Task: estimate the HSE06 hybrid DFT result for Al7CuH5LiO14 (R3m).
Answer: calculated band gap Eg 4.09 eV

Task: estimate the HSE06 hybrid DFT result for C6Li2Pd (R-3m) (remark: without LO-TO splitting).
Answer: highest-frequency Γ mode without LO–TO splitting 2142 cm-1

Q: What does r2SCAN meta-GGA give for B6MgV2 (R-3m)?
A: The D_calc is 4.34 g/cm3, the energy above the lowest-energy combination of other phases is -21 meV/atom, the cohesive energy (E_coh) is 5.94 eV/atom and the D(EF) is 0.11 per eV per atom.

Q: What does r2SCAN meta-GGA give for the (110) surface of Ag2InAlTe4 (P2221)?
A: The IP is 5.47 eV.

Q: What does r2SCAN meta-GGA give for Fe17Ga8Ta7 (I4mm)?
A: The modulus of rigidity is 95 GPa and the Young's modulus is 239 GPa.

Task: estimate the PBEsol, with HSE06's band energies result for CaSnTe2 (P4/nmm) (carriers: holes).
Answer: acoustic-phonon contribution to the hole resistivity, to the nearest 5% 0.00 % and density of states effective mass m*d of holes from HSE06 bands 0.73 m_0

Q: What does r2SCAN+rVV10 give for As2Ge3P (C2/m)?
A: The highest directional κL at 300 K (r2SCAN+vdW) is 33.8 W/m-K.

Task: estimate the HSE06 hybrid DFT result for GaNOZn (R3m) (remark: or more).
Answer: HSE06 minimum direct CB1–CB2 splitting near the CBM 3 eV

Q: What does G0W0 from r2SCAN give for wolframite-type GaO4Ta (P2/c)?
A: The Nv*K* (electrons, G_0W_0) is 2.1, the electron effective mass m* from single-shot GW along the axis of smallest mass is 0.62 m_0, the G0W0 electron effective mass along the heaviest direction is 1.52 m_0, the assured electron complexity factor (G0W0) is 2 and the assured G0W0 electron DOS effective mass is 1.55 m_0.

Q: What does r2SCAN meta-GGA give for AlRu2Sc4Zn(1 1 0) surface (P4/mmm)?
A: The E_vac − EF is 3.42 eV.

Q: What does r2SCAN meta-GGA give for Ge3P4(2 1 1) surface (P-43m) (remark: may be polar)?
A: The surface formation energy is 0.74 J/m².

Q: What does HSE06 with spin-orbit coupling give for BiCa5F10LiS2 (I4mm)?
A: The difference between the minimum direct gap and the fundamental gap (HSE06+SOC) is 0.00 eV.

Q: What does a thermal average over PBEsol's bands (fitted to HSE06's) give for BSe (P-3m1) (carriers: electrons)?
A: The n-type conductivity effective mass from HSE06 bands is 0.362 m_0.

Task: estimate the r2SCAN, for the best-conducting or the mean polarisation result for Cu11Zn4GeSe16 (R3m) (wavelength: 555, thickness: 200).
Answer: lowest plasmon resonance energy (max-conductivity or avg. polarization) 1.95 eV

Task: estimate the r2SCAN meta-GGA result for GaMnS4Sc(1 1 0) surface (Pnma).
Answer: surface formation energy 0.71 J/m²

Q: What does r2SCAN meta-GGA give for LiCd2 (P6222)?
A: The bandwidth of hyperbolic dispersion is 0.00 eV, the C* (CIE L*C*h) is 0.0, the L* is 93, the a* is 0.00, the colour coordinate b* is 0.0 and the lowest plasma energy ħω_p over all polarisations is 6.36 eV.